Simulation summary

## W(110) with half a monolayer of O adsorbed at three-fold hollows in a (2×1) pattern, surface W atom (bonded to O and 10 W, and to O of the adsorbate; 1.2 Å below the adsorbate-free surface's top heavy atom) beside the adsorbed product of the step H2O → OH* + H* (H2O dissociates at a bond to H), adsorbed at an areal density of 0.88/nm²
r2SCAN ΔSCF on r2SCAN+rVV10 geometries results
remark: its lab check passed, but had no case like this; the product may have lower forms
W 4f7/2 BE (vs. E_F, one-point calibration to experiment): 31.74 eV
binding energy offset of the tungsten 4f7/2 photoemission peak from the substrate's own peak: 0.35 eV
initial-state contribution to the W 4f7/2 core-level shift relative to the substrate peak: 0.47 eV
final-state term of ΔE_B(W 4f7/2) relative to the substrate peak: -0.12 eV